First-principles data

We ran ωB97M-V//ωB97X-D3(BJ) on the gas-phase dissociation Zr(MeCp)2Me⁺ → Zr(MeCp)2⁺ + CH3 (remark: not checked against measurements) and found that its ΔE_diss(0 K) is 2.47 eV.